DFT results

C11H17Br2N3Zn (P-1) by r2SCAN+rVV10 → N 2p PDOS per atom integrated over occupied states 3.5, centre of gravity of the occupied N 2p states with respect to the top of the valence band -4.39 eV, H 1s PDOS per atom integrated over occupied states 0.7, centre of gravity of the occupied H 1s states with respect to the top of the valence band -5.29 eV, Zn 3d PDOS per atom integrated over occupied states 10, centre of gravity of the occupied Zn 3d states with respect to the top of the valence band -4.89 eV